{"formula": "bare (111) face of Cu", "case": "one impact of a neutral 25 eV Cl atom, 0° off-normal, 0 K slab, initial line of flight 0.71 and 1.90 Å from two Cu atoms of the top layer, depth z positive into the slab from the outermost host atom", "xc": "r2SCAN molecular dynamics", "remark": "one trajectory, not a mean", "depth coordinate of the projectile at time 0.7 fs [Å]": -3.21, "depth coordinate of the projectile at time 5.9 fs [Å]": -2.58, "depth coordinate of the projectile at time 11 fs [Å]": -1.95, "depth coordinate of the projectile at time 16.3 fs [Å]": -1.32, "depth coordinate of the projectile at time 19.1 fs [Å]": -1.07, "depth coordinate of the projectile at time 25.6 fs [Å]": -0.84}
{"formula": "amorphous-like RuO₂ layer on Ru(0001) with 3.8 surface OH per nm² (modelling Ru's native oxide)", "case": "HfCl4 adsorbed on a full inhibitor layer of acetic acid (bound by AcOH + OH* → C2H3O2* + H2O; 3.8 per nm²), 1.57 nm² of surface per supercell", "xc": "r2SCAN+rVV10", "remark": "not checked against measurements; one patch of a glass that a learned potential made", "molecular ΔE_ads (negative for binding) [eV]": -2.11}
{"formula": "the reaction Ru(CH3)Cp(CO)2* → Ru(CH2)Cp(CO)2* + H* on Ru(0001)", "xc": "harmonic transition-state theory on rev-vdW-DF2", "remark": "this method missed its lab check on barriers; it probably has a faster way to split", "log₁₀ of the forward rate constant k_f (s⁻¹) at 200 °C": 10.5, "log₁₀ of the forward rate constant k_f (s⁻¹) at 300 °C": 10.9, "log₁₀ of the forward rate constant k_f (s⁻¹) at 400 °C": 11.1, "base-10 logarithm of the per-site reverse rate constant in s⁻¹ at 300 °C and unit coverages": 4.1, "log10 of the reactive uptake coefficient per gas-surface collision at T = 300 °C": 0.0}
{"formula": "elementary step *Nb(N(CH₃)₂)3 → *Nb(N(CH₃)₂)2 + *N(CH₃)₂ over the Si-terminated NbSi₂ (101̄2) facet", "xc": "optB88-vdW//rev-vdW-DF2", "remark": "this method puts whole depositions too far uphill", "energy of reaction with all species adsorbed separately [eV]": -0.39}